{"formula": "Mg2NbN3", "sg": "C2/c, monoclinic", "xc": "r²SCAN", "lowest optical phonon at the zone centre (negative if imaginary) [cm⁻¹]": 132.2, "mean lattice thermal conductivity at 300 K [W/(m K)]": 21.23, "mean lattice thermal conductivity at 300 K with a single isotope of each element [W/(m K)]": 21.50}